[SCAN] Si₄AsN₃O₂ [Cc], P1 ordering, 31% unlike pairs (remark: doubtful: it includes the strain energy of another functional's geometry): configurational energy relative to the ordered P1 structure containing 54% unlike pairs = -65.09 meV per atom